First-principles data

HSE06 gives the (11-20) Sr2BiI surface in R-3m (7.3 Å thick) a calculated Eg^dir of 0.785 eV.
r²SCAN predicts that the Sb(Bi) defect (site 2 of 2) in barium bismuthate in P-1 (1/6 substitution) has a substitution energy of -2.34 eV.
optB88-vdW gives the (001) Pd2Ge3 surface in Pnma (12.6 Å thick) a work function Φ of 4.67 eV.
HSE06 gives PbCdSn2S4 in Pm a CBM effective mass of 0.21 m_0.
HISS predicts that Na2Li2NpO5 in Cm has a maximum local spin moment of 0.938 μB and a mixing energy relative to Na4NpO5 and Li4NpO5 in the I4/m structure of 26.45 meV/atom.
r²SCAN+SOC predicts that CoNi5 in P4/mmm has a DOS within ~0.2 eV of EF of 1.070 states/eV per atom, a maximum local spin moment of 1.916 μB and a largest magnitude of the atomic orbital moment μL of 0.068 μB.
PBEsol predicts that Sr4Cu4Si3Ge5 in Cm has a volume per atom of 19.6 A^3/atom.
r²SCAN gives Co substituting for Ni (site 1 of 3) in Pt5Ni3Si8 in Pm (1 in 6) a lattice parameter along the a axis of 5.416 angstrom, a unit cell dimension b of 3.495 angstrom, a c lattice constant of 11.71 angstrom, an average distance from the dopant site to its 10 nearest neighbors of 2.524 angstrom and a per-atom volume change ΔV/V0 of -0.307 %.
LDA gives BaHBr2 in Pm (remark: doubtful: it includes the strain energy of another functional's geometry) a ΔEf of -1.89 eV/atom.
PBEsol gives the (010) Mg13Mn surface in C2/m (8.7 Å thick) (remark: not the ground state) a surface energy of 0.85 J m⁻².
HSE06 predicts that the H(i)[0] defect in Ag4Al3 in R3 (28-atom host supercell) has a DOS within ~0.4 eV of EF of 0.247 states/eV per atom.
PBEsol gives a neutral Al vacancy in Ta2MoAlN2 in P4/nmm (48-atom cell, from the pure elements) (remark: doubtful) a formation energy E_f of -0.24 eV.
HSE06 predicts that the (100) WMoCr surface in P4/nmm (9.1 Å thick) (remark: doubtful: it includes the strain energy of another functional's geometry) has a surface energy of 3.81 J m⁻².
PBEsol gives Na3BrI2 in I4/mmm a ΔEf of -1.51 eV/atom.
HSE06 gives a (110) film of IrPtGe4 (~8 Å thick, outermost Ir replaced by Pd) a calculated band gap of 0.00 eV.
vdW-DF3-opt1 gives the (100) BaSrW2O8 surface in I-4m2 (3.9 Å thick) an ionization energy of 7.24 eV.
HSE03 gives Ca5ZnPb3 in P6_3/mcm a DOS within ~0.4 eV of EF of 0.506 states/eV per atom.
HSE06 gives the (100) EuIr2Si2 surface in I4/mmm (8.1 Å thick) a DOS within ~0.2 eV of EF of 0.360 states/eV per atom, a spin polarisation in the vicinity of the Fermi level of 22.81 % and a maximum local spin moment of 6.972 μB.
r²SCAN+SOC gives La3AuAl3Si2 in P-62m a DOS within ~0.2 eV of EF of 0.448 states/eV per atom.
HSE06 predicts that the Al(Pb) defect (site 3 of 3) in xilingolite (Pb3Bi2S6) (8.33% Al-doped) has a calculated largest spacing between adjacent energy levels near the Fermi level of 1.112 eV and a calculated ε(lowest unoccupied) − ε(highest occupied) of 0.000 eV.
HSE06 predicts that the (11-20) Mn2IrN surface in P-6m2 (11.9 Å thick) has a net spin moment of 1.99 μB per atom.
TM predicts that the (001) barium titanate surface in C2/c (5.9 Å thick) has an ionization energy of 5.43 eV.
optB86b-vdW gives the (11-20) Pb2CdSTe2 surface in P-3m1 (13.0 Å thick) (remark: doubtful: it includes the strain energy of another functional's geometry) a surface energy of 0.49 J m⁻².
r²SCAN predicts that Ca2Pd4Ga3Si in P-4m2 has a DOS within ~0.4 eV of EF of 0.443 states/eV per atom.
SevenNet-l3i5 (machine-learned potential) gives Pb substituting for Sn in Pd2Sn in Pnma (1 in 8) a substitution energy of 0.80 eV.
r²SCAN predicts that CsK3H4S2Se2 in P1 has a hole effective mass (harmonic mean over directions) of 1.094 m_0, a median energy of optical excitations of 8.257 eV and a mixing energy relative to Cs2H2SSe and K2H2SSe in the P-1 structure of 16.18 meV/atom.
PBEsol+D3 predicts that Sb4SiSe2S6 in R3m has a hole effective mass (harmonic mean over directions) of 0.612 m_0 and a mixing energy relative to Sb4SiSe8 and Sb4SiS8 in the F-43m structure of 2.939 meV/atom.
TPSSh predicts that the W(Mo)[0] defect in Sn2WMo2S10 in P1 (30-atom host supercell) has a calculated largest spacing between adjacent energy levels near the Fermi level of 0.816 eV and a calculated ε(lowest unoccupied) − ε(highest occupied) of 0.816 eV.
HSE06 predicts that the (110) surface of Pt4Pd5Zn4 in I4/m (6.8 Å film) has a DOS within ~0.2 eV of EF of 0.365 states/eV per atom.
EAM (force field) gives AgAl8 in I4/mmm an elastic tensor component C44 of 30.02 GPa, a Poisson's ratio (Voigt–Reuss–Hill average) of 0.361, a polycrystalline longitudinal sound velocity of 5.807 km/s, a polycrystalline shear wave velocity of 2.708 km/s and a θD from the mean sound velocity of 355.5 K.
rVV10 predicts that Ta5CdS12 in P3 (large pair separation) has a DOS within ~0.4 eV of EF of 0.359 states/eV per atom.
HSE06 predicts that a neutral O interstitial in TiSi in Cmcm (24-atom cell, Ti-rich) (remark: doubtful: it includes the strain energy of another functional's geometry) has a formation energy E_f of -1.19 eV.